With r2SCAN+rVV10, we obtain for the reaction W-O + H2S → W-SH + H-O of one molecule with one W-O bond in amorphous-phase WO3 (at one 2.02 Å bond picked as typical, with the attacked W bonded to 5 O, and the leaving O to 2 W at an angle of 170° to the bond, with the molecule beside it, before it reacts) (remark: a learned potential made the glass; other bonds change too; its cells are open ones, with large voids) a QTAIM charge of the attacked W center of 2.88 e, a Bader charge on the leaving O atom of -1.02 e, a QTAIM charge of the molecule's S atom of 0.06 e and a Bader effective charge of the H atom that undergoes transfer of 0.05 e.